DFT results

We ran DFT (PBEsol) on ZnAlPSe in R3m and found that its θ_D from the mean sound velocity is 368.8 K.
We ran DFT (PBEsol) on RaSnH6 in R-3 and found that its θ_D from the mean sound velocity is 245.7 K.
When KNaLiCu3P2 in R3m is calculated with DFT (PBEsol), the θ_D from the mean sound velocity is 303.7 K.
We ran DFT (r2SCAN) on Sr3Mg2Ag2P4 in P-3m1 and found that its θ_D from the mean sound velocity is 364.6 K.
We ran MACE-MPA-0 (machine-learned potential) on Sn5Ge2Si3 in Imm2 and found that its θ_D from the mean sound velocity is 210.4 K.
We ran PET-OMat-S (machine-learned potential) on LaY4 in I4/m and found that its θ_D from the mean sound velocity is 184.7 K.
When BaZn2O3 in Immm is calculated with vdW-DF-cx, the θ_D from the mean sound velocity is 409.9 K.
When Zr2FeIn3 in P6_3/mmc (in the Zr2FeAl3 lattice) is calculated with DFT (PBEsol), the θ_D from the mean sound velocity is 452.6 K.
When CaZnPH in R-3m is calculated with DFT (PBEsol), the θ_D from the mean sound velocity is 488.8 K.
We ran DFT (r2SCAN) on HfZrRuCo in F-43m and found that its θ_D from the mean sound velocity is 348.9 K.
We ran DFT (r2SCAN) on Cs2Na2Mg4Sb3As in I4mm and found that its θ_D from the mean sound velocity is 161.8 K.
We ran DFT (PBEsol) on ZrGa3 in I4/mmm and found that its θ_D from the mean sound velocity is 426.4 K.
We ran DFT (LDA) on In3S4 in Cmmm and found that its θ_D from the mean sound velocity is 309.8 K.
When W2Ta2C3 in C2/m is calculated with DFT (PBEsol), the θ_D from the mean sound velocity is 486.0 K.
We ran DFT (PBEsol) on Zn5In2S8 in I-4m2 and found that its θ_D from the mean sound velocity is 305.8 K.
We ran AM05 on CdHg2ZnS4 in P3m1 and found that its θ_D from the mean sound velocity is 194.5 K.
We ran hybrid DFT (HSE06) on ZrB in Pnma (in the TiB lattice) and found that its θ_D from the mean sound velocity is 772.9 K.
When Sr2Ga2Bi in Cmmm is calculated with DFT (PBEsol), the θ_D from the mean sound velocity is 195.7 K.
We ran DFT (PBEsol) on Cs2NaP in P63/mmc and found that its θ_D from the mean sound velocity is 125.7 K.
We ran MACE-MPA-0 (machine-learned potential) on B5N3As2 in Cm (remark: doubtful: it relaxed to a cell whose proportions differ from the given one's by over 8%) and found that its θ_D from the mean sound velocity is 838.1 K.
We ran DFT (PBEsol) on Zr2ZnAl in P4/mmm and found that its θ_D from the mean sound velocity is 343.6 K.
We ran PET-OMat-S (machine-learned potential) on CoRhAs2 in P-3m1 and found that its θ_D from the mean sound velocity is 329.5 K.
When La2LuSn2 in Immm is calculated with DFT (r2SCAN), the θ_D from the mean sound velocity is 234.3 K.
When PtTeO in P4/mmm is calculated with PET-OMat-S (machine-learned potential), the θ_D from the mean sound velocity is 242.7 K.